formula & space group & system & theory & remark & result \\
\hline
AgInSeTe & R3m, #160 & - & r2SCAN & - & V/N 31.3 Å³ per atom \\
MgNbCo$_2$ & Fm-3m, #225 & (110) slab, 4.2 Å thick & HSE06 & doubtful: it includes the strain energy of another functional's geometry & surface formation energy 1.83 J/m^2 \\